Simulation summary

With DFT (r2SCAN), we obtain for NbRhZn (P63/mmc) a Nb 4d partial density of states at the Fermi level per eV per Nb atom of 1.25, a Rh 4d partial density of states at the Fermi level per eV per Rh atom of 0.62 and a Zn 3d partial density of states at the Fermi level per eV per Zn atom of 0.014.

With DFT (r2SCAN), we obtain for Ca2Rh3Ge (R-3m) a Ca 3d partial density of states at the Fermi level per eV per Ca atom of 0.14, a Rh 4d partial density of states at the Fermi level per eV per Rh atom of 0.59, a Ge 4s partial density of states at the Fermi level per eV per Ge atom of 0.036 and a Ge 4p partial density of states at the Fermi level per eV per Ge atom of 0.41.

With DFT (r2SCAN), we obtain for Zr3Nb (Cmcm) a Zr 4d partial density of states at the Fermi level per eV per Zr atom of 0.88 and a Nb 4d partial density of states at the Fermi level per eV per Nb atom of 1.19.

With DFT (r2SCAN), we obtain for Co4Be3B (P4/mmm) a Co 3d partial density of states at the Fermi level per eV per Co atom of 0.82 and a B 2p partial density of states at the Fermi level per eV per B atom of 0.073.

Calculations on Ni2GeTe (Pmmn) with DFT (r2SCAN) yield a Ni 3d partial density of states at the Fermi level per eV per Ni atom of 0.52, a Ge 4s partial density of states at the Fermi level per eV per Ge atom of 0.077, a Ge 4p partial density of states at the Fermi level per eV per Ge atom of 0.31, a Te 5s partial density of states at the Fermi level per eV per Te atom of 0.043 and a Te 5p partial density of states at the Fermi level per eV per Te atom of 0.35.

With DFT (r2SCAN), we obtain for YPt4Al (Cmmm) an Y 4d partial density of states at the Fermi level per eV per Y atom of 0.31, a Pt 5d partial density of states at the Fermi level per eV per Pt atom of 0.22 and an Al 3p partial density of states at the Fermi level per eV per Al atom of 0.17.

Calculations on SrCePd2Sn4 (Amm2) with DFT (r2SCAN) yield a Sr 4d partial density of states at the Fermi level per eV per Sr atom of 0.25, a Ce 5d partial density of states at the Fermi level per eV per Ce atom of 0.53, a Ce 4f partial density of states at the Fermi level per eV per Ce atom of 0.44, a Pd 4d partial density of states at the Fermi level per eV per Pd atom of 0.20, a Sn 5s partial density of states at the Fermi level per eV per Sn atom of 0.049 and a Sn 5p partial density of states at the Fermi level per eV per Sn atom of 0.28.

With r2SCAN+U, we obtain for Ba2V2O5 (P4/mmm) a Ba 5d partial density of states at the Fermi level per eV per Ba atom of 0.075, a V 3d partial density of states at the Fermi level per eV per V atom of 0.83 and an O 2p partial density of states at the Fermi level per eV per O atom of 0.13.

With DFT (r2SCAN), we obtain for Ca3Pt8Ga (R3m) a Ca 3d partial density of states at the Fermi level per eV per Ca atom of 0.16, a Pt 5d partial density of states at the Fermi level per eV per Pt atom of 0.41, a Ga 4s partial density of states at the Fermi level per eV per Ga atom of 0.025 and a Ga 4p partial density of states at the Fermi level per eV per Ga atom of 0.37.

Calculations on MgAg8Ga2 (C2/m) with DFT (r2SCAN) yield an Ag 4d partial density of states at the Fermi level per eV per Ag atom of 0.040, a Ga 4s partial density of states at the Fermi level per eV per Ga atom of 0.080 and a Ga 4p partial density of states at the Fermi level per eV per Ga atom of 0.48.

With DFT (r2SCAN), we obtain for PdAsS (P213) a Pd 4d partial density of states at the Fermi level per eV per Pd atom of 0.56, an As 4s partial density of states at the Fermi level per eV per As atom of 0.12, an As 4p partial density of states at the Fermi level per eV per As atom of 0.23 and a S 3p partial density of states at the Fermi level per eV per S atom of 0.46.

Calculations on Ca2RhN2 (C2/m) with DFT (r2SCAN) yield a Ca 3d partial density of states at the Fermi level per eV per Ca atom of 0.071, a Rh 4d partial density of states at the Fermi level per eV per Rh atom of 0.38 and a N 2p partial density of states at the Fermi level per eV per N atom of 0.15.